{"compound": "orthorhombic MgCoPdO₄", "space_group": "Imma, No. 74", "method": "r2SCAN+U", "rms displacement at 298 K (Mg, a) [Å]": 0.078, "rms displacement at 298 K (Mg, b) [Å]": 0.074, "rms displacement at 298 K (Mg, c) [Å]": 0.074, "rms displacement at 298 K (Co, a) [Å]": 0.071, "rms displacement at 298 K (Co, b) [Å]": 0.072, "rms displacement at 298 K (Co, c) [Å]": 0.074}
{"compound": "monoclinic SnBS₃", "space_group": "P2₁/c, No. 14", "method": "r2SCAN + spin-orbit coupling", "undoped Seebeck coefficient with scattering by density of states (900 K) [μV/K]": -1039}
{"compound": "tetragonal YSi₂(001) with a MoN(101̄0) overlayer", "method": "r2SCAN+rVV10", "remark": "the work of separation and contact potential missed their lab checks", "work of separation [J/m²]": 2.57, "contact potential [eV]": 0.34}
{"compound": "orthorhombic LaGaOS₂", "space_group": "Pbcm, No. 57", "system": "O-on-S antisite (OS), Wyckoff 4d, x = 0.34, y = 0.51, z = 0.25, most favourable chemical potentials for this defect", "method": "r2SCAN with HSE06 band edges", "formation energy with Fermi level at valence band top (charge 0) [eV]": 1.08}
{"compound": "tetragonal AcAu₂In₂", "space_group": "I4/mmm, No. 139", "method": "DFT (r2SCAN)", "field gradient Vzz (Au) [×10²¹ V/m²]": -12.2, "field gradient's asymmetry (Au)": 0.00, "quadrupole coupling size (Au) [MHz]": 162, "highest NQR line (Au) [MHz]": 81.0}
{"compound": "monoclinic Ba₃Ca₂Si₂N₆", "space_group": "C2/c, No. 15", "system": "neutral Si vacancy defect (VSi), Si-rich chemical potentials", "method": "DFT (r2SCAN)", "unrelaxed formation energy [eV]": 10.70, "change of net moment [μB]": 2}
{"compound": "tetragonal Cs₂RuBr₂Cl₄", "space_group": "I4/mmm, No. 139", "method": "r2SCAN + spin-orbit coupling", "orbital moments (spins along c, Ru) [μB]": 0.140, "orbital moments (spins along c, Br) [μB]": 0.023, "orbital moments (spins along c, Cl) [μB]": 0.007, "orbital moments (spins along a, Cl) [μB]": 0.009}
{"compound": "orthorhombic RbHfF₅", "space_group": "Cmce, No. 64", "system": "F self-interstitial (Fᵢ), at the chemical potential limit most favorable to the defect", "method": "r2SCAN with HSE06 band edges", "formation energy with Fermi level in mid gap [eV]": -0.08}
{"compound": "monoclinic Ag₃GeF₇", "space_group": "Cm, No. 8", "method": "DFT (r2SCAN)", "rms displacement along one axis at 298 K (Ag) [Å]": 0.175, "rms displacement along one axis at 298 K (Ge) [Å]": 0.128, "rms displacement along one axis at 298 K (F) [Å]": 0.184}
{"compound": "monoclinic Sr₂Cu₂HfS₅", "space_group": "C2/m, No. 12", "method": "GW (G₀W₀@r2SCAN)", "computed band gap [eV]": 1.3}
{"compound": "Nb₃Co/amorphous SiO₂ gate stack", "method": "DFT (r2SCAN)", "remark": "a learned potential made the glass", "unrelaxed work of separation [J/m²]": 1.929}
{"compound": "tetragonal BaMgBiF", "space_group": "P4/nmm, No. 129", "system": "F-on-Bi antisite (FBi)", "method": "r2SCAN+rVV10 with HSE06 band edges", "remark": "further charges may be stable", "emission width at 300 K (hole capture at charge 0) [eV]": 0.34}
{"compound": "K3AuCl6", "space_group": "P21/c", "system": "197Au Mössbauer spectrum", "method": "r2SCAN+rVV10", "quadrupole splitting (Au) [mm/s]": -0.62, "field gradient Vzz (Au) [×10²¹ V/m²]": -5.87, "field gradient's asymmetry (Au)": 0.05}
{"compound": "trigonal copper gallium telluride (CuGaTe₂)", "space_group": "P3m1, No. 156", "system": "holes in the valence band", "method": "HSE06 + spin-orbit coupling", "Seebeck coefficient at 600 K (doping 1e+18 per cm³) [μV/K]": -30, "Seebeck coefficient at 600 K (doping 1e+19 per cm³) [μV/K]": -20, "Seebeck coefficient at 600 K (doping 1e+20 per cm³) [μV/K]": 54, "Seebeck coefficient at 600 K (doping 1e+21 per cm³) [μV/K]": 45}
{"compound": "monoclinic LiC₂O₂", "space_group": "C2/m, No. 12", "system": "S-for-O substitution (SO), Wyckoff position 4h (0, 0.26, 0.5), at the chemical potential limit most favourable to the defect", "method": "r2SCAN with HSE06 band edges", "formation energy with Fermi level at valence band top (charge +1) [eV]": 0.22}
{"compound": "rhombohedral Ni₃RhS₆", "space_group": "R3, No. 146", "method": "r2SCAN + spin-orbit coupling", "magnetic anisotropy constant [MJ/m³]": -0.083, "magnetic anisotropy energy [meV per magnetic atom]": -0.027}
{"compound": "Ca on InAlAs2(001)", "method": "r2SCAN with HSE06 band edges", "remark": "this method failed a lab check: a barrier's change between two contacts on one III–V crystal; this method failed a lab check: a barrier's change between two nitrides or other such compounds on Si or Ge", "electron barrier [eV]": 0.09, "hole barrier [eV]": 1.27}
{"compound": "tetragonal HfCrAl₅", "space_group": "P4/mmm, No. 123", "method": "r2SCAN + spin-orbit coupling", "magnetic anisotropy constant [MJ/m³]": -0.21, "magnetic anisotropy energy [meV per magnetic atom]": -0.15}
{"compound": "monoclinic Tl₂U₂HfSe₆", "space_group": "C2/m, No. 12", "method": "r2SCAN+rVV10 shifted to the HSE06 gap", "direct absorption at 589 nm [per μm]": 13}
{"compound": "LaCu2F8", "space_group": "C2", "method": "DFT (r2SCAN)", "mean Bader charge (La) [e]": 2.42, "mean Bader charge (Cu) [e]": 1.62, "mean Bader charge (F) [e]": -0.71}
{"compound": "monoclinic Ca₂BiF", "space_group": "P2₁/c, No. 14", "system": "Bi vacancy defect (VBi)", "method": "hybrid DFT (HSE06)", "transition level above valence band (+2/+1) [eV]": 0.43, "transition level below conduction band (+2/+1) [eV]": 1.13, "transition level above valence band (+1/0) [eV]": 1.45, "transition level below conduction band (+1/0) [eV]": 0.11}
{"compound": "cubic ruthenium diselenide (RuSe₂)", "space_group": "Pa3̄, No. 205", "method": "HSE06 + spin-orbit coupling", "undoped carriers of each sign (900 K) [per cm³]": 1.3e+17}
{"compound": "tetragonal Fe₃Rh", "space_group": "P4/mmm, No. 123", "method": "r2SCAN + spin-orbit coupling", "magnetic anisotropy constant [MJ/m³]": -0.049, "magnetic anisotropy energy [meV per magnetic atom]": -0.0052}
{"compound": "Y3IrB7", "space_group": "Cmcm", "system": "193Ir Mössbauer spectrum", "method": "DFT (r2SCAN)", "quadrupole splitting (Ir) [mm/s]": 0.49, "field gradient Vzz (Ir) [×10²¹ V/m²]": 2.91, "field gradient's asymmetry (Ir)": 0.80}